Within PBE0-D3(BJ)//ωB97X-D3(BJ), the gas-phase dissociation Zn(OH)(acac) → Zn(OH) + acac (acac: acetylacetonato) (remark: not checked against measurements) is found to have a bond dissociation energy at 0 K of 3.99 eV.

Within r2SCAN-D4//ωB97X-D3(BJ), the gas-phase dissociation Ru(chd) → Ru + chd (chd: 1,3-cyclohexadiene) (remark: not checked against measurements; an atom's spin-orbit lowering may be too small) is found to have a bond dissociation energy at 0 K of 2.45 eV.

the gas-phase dissociation HfCl3(NEtMe) → HfCl2(NEtMe) + Cl was studied in B2GP-PLYP-D3(BJ)//ωB97X-D3(BJ) (remark: not checked against measurements), where its bond dissociation energy at 0 K equals 5.38 eV.

the gas-phase dissociation SnCl4 → SnCl3 + Cl was studied in CCSD(T)//ωB97X-D3(BJ) (remark: not checked against measurements), where its bond dissociation energy at 0 K equals 3.59 eV.

the gas-phase dissociation GaPhCl2 → GaCl2 + Ph was studied in ωB97M-V//ωB97X-D3(BJ) (remark: not checked against measurements), where its bond dissociation energy at 0 K equals 3.68 eV.

Within PBE0-D3(BJ)//ωB97X-D3(BJ), Ru(CO)4(PF3) → Ru(CO)4 + PF3 (gas phase) (remark: not checked against measurements) is found to have a bond dissociation energy at 0 K of 1.50 eV.

the gas-phase dissociation SiMeCl2 → SiMeCl + Cl was studied in CCSD(T)//ωB97X-D3(BJ) (remark: not checked against measurements), where its bond dissociation energy at 0 K equals 3.29 eV.

the gas-phase dissociation AlMe3(NHMe2) → AlMe3 + HNMe2 was studied in r2SCAN-D4//ωB97X-D3(BJ) (remark: not checked against measurements), where its bond dissociation energy at 0 K equals 1.19 eV.

Within B2GP-PLYP-D3(BJ)//ωB97X-D3(BJ), the reaction AsOF(g) → AsO(g) + F(g) (remark: not checked against measurements) is found to have a bond dissociation energy at 0 K of 4.77 eV.

the gas-phase dissociation TiOF2 → TiF2 + O was studied in r2SCAN-D4//ωB97X-D3(BJ) (remark: not checked against measurements), where its bond dissociation energy at 0 K equals 6.96 eV.

the reaction SiF(NH3)(g) → Si(NH3)(g) + F(g) was studied in ωB97M-V//ωB97X-D3(BJ) (remark: not checked against measurements), where its bond dissociation energy at 0 K equals 5.97 eV.

the gas-phase dissociation GeF2Br2 → GeF2Br + Br was studied in B2GP-PLYP-D3(BJ)//ωB97X-D3(BJ) (remark: not checked against measurements), where its bond dissociation energy at 0 K equals 3.27 eV.